Computed values

near-interface H interstitial in SiO2/Si(001), 1.2 Å into the Si from interface 1, bonded to 2 Si at charge +1, bonded to 1 Si at charge -1 by TASK (remark: one site in one model; the same calculation in HSE06 missed its lab check) => transition level above valence band of Si (+1/-1) 0.51 eV